DFT results

La2AlO3N (I4mm, tetragonal)
functional: r²SCAN, with polar phonons by Feynman's polaron
large-polaron mass m_pol (electrons): 0.619 m0
Fröhlich polaron mass for holes: 1.627 m0